Simulation summary

crystal, space group, functional, result, lab value
monoclinic Ca5Ga2Ge5, C2/m, DFT (r2SCAN), σ_abs/V for a small spherical nanoparticle in water at λ = 400–700 nm 17 μm²/μm³; σ_abs/V for a small spherical nanoparticle in water at λ = 700–1350 nm 5.8 μm²/μm³, -
orthorhombic Y3Ni2, Cmmm, DFT (r2SCAN), modulus of elasticity in shear 21.0 GPa; E-modulus 56.9 GPa; Poisson's ratio σ 0.35; ρ 5.57 g/cm^3; B 64.3 GPa; universal anisotropy index A^U 1.5, "Y3Ni2 (P41212): density = 5.52 g/cm³ (X-ray density, X-ray diffraction)"